DFT-HSE06 run on Mn2CrGeS6 (R3), +3% uniaxial strain along [0001] finished: theoretical energy band gap = 0.00 eV
DFT-PBEsol run on ScPt5Sb (P4/mmm), at 3 GPa finished: atomic volume = 16.8 Å³ per atom
DFT-r2SCAN run on Mg3CdTi4N8 (P1) finished: atomic volume = 12.8 Å³ per atom
DFT (LDA) run on Au3AgSn3 (Cm), +1% equibiaxial strain in (100) finished: N(E) within ~0.2 eV of EF = 0.370 states/eV per atom